| compound | symmetry | method | result | expt. |
|---|---|---|---|---|
| ZrGeO4 | P-4m2 | r2SCAN | ρ 5.910 g/cm³; average distance from each atom to its closest neighbor 1.944 Å; lattice parameter a 3.432 Å; cell length c 5.436 Å; ⟨d⟩ from the Ge site to its 4 NNs 1.908 Å | - |
| NbNiSi | F-43m | LDA | ρ 6.872 g/cm³; average distance from each atom to its closest neighbor 2.416 Å; lattice parameter a 5.579 Å; ⟨d⟩ from the Nb site to its 4 NNs 2.416 Å | - |
| ScNb2 | P63/mmc | PBEsol | ρ 6.841 g/cm³; average distance from each atom to its closest neighbor 2.783 Å; lattice parameter a 4.805 Å; cell length c 5.604 Å; ⟨d⟩ from the Sc site to its 11 NNs 2.961 Å | - |
| B1 lutetium monotelluride | - | PBEsol | ρ 9.547 g/cm³; average distance from each atom to its closest neighbor 2.974 Å; lattice parameter a 5.949 Å; ⟨d⟩ from the Lu site to its 6 NNs 2.974 Å | a = 5.953 Å (NaCl type, 298 K) |